Simulation summary

formula; system; theory; ⁷³Ge NQCC (eQV_zz/h) [MHz]; net spin within the atom's Voronoi cell [electrons]
rutile germanium dioxide; Cr substituting for Ge (Cr_Ge), charge -1, spin 3/2, about D2h symmetry, nucleus: Ge with 6 O at 1.84 to 1.92 Å, 2.86 Å from the atom with the most spin, mean of 2 alike; PBEsol on HSE06 geometries; -21.7; 0.009